Computed values

Q: What does transition-state theory on rev-vdW-DF2//r²SCAN+rVV10 give for dichlorobis(cyclopentadienyl)hafnium adsorbed on bare Mo(110) surface (10 Pa gas pressure, 1.12 nm² cell) (remark: this method missed its lab check on desorption)?
A: The log10 of the equilibrium fractional coverage by the intact molecule, ignoring reactions (250 °C) is 0.0.